surface formed when 1.6 Cl atoms per nm² are added to clean Ge(100) with p(2×2) dimer buckling, recoil ejection of Cl from the surface, kick along the outward normal to the Cl atom, which has 1 Cl-Ge bond to the surface and is outermost, 1.28 nm² cell at 0 K, one trajectory after a recoil of 4.011 eV; r2SCAN molecular dynamics; largest force drawing Cl back toward the surface: 2.19 eV/Å; outward z-displacement of Cl at max. force: 0.58 Å; angle between the flight direction and the surface normal as the Cl comes clear: 15 degrees; in-plane kinetic energy of Cl on leaving the surface: 0.04 eV; slab KE as Cl clears the surface: 0.14 eV; maximum substrate atom displacement at the moment of Cl escape: 0.39 Å